{"compound": "bare β-Si3N4(0001)", "system": "surface N atom (bonded to H and 2 Si; 0.3 Å below the adsorbate-free surface's top heavy atom) beside reacted EtOH (split into C2H5O (on Si) and H (on N)), coverage 0.67 per nm²", "method": "HSE06 ΔSCF on r²SCAN+rVV10 geometries", "remark": "its lab check passed, but had no case like this; the surface is metastable, as it has a lower form; other products may be lower", "N 1s binding energy (referenced to the vacuum level of the adsorbate-free surface, calibrated to one measured line) [eV]": 403.41, "nitrogen 1s core-electron binding energy shift (ΔCEBE) from the same level in the substrate [eV]": 0.75}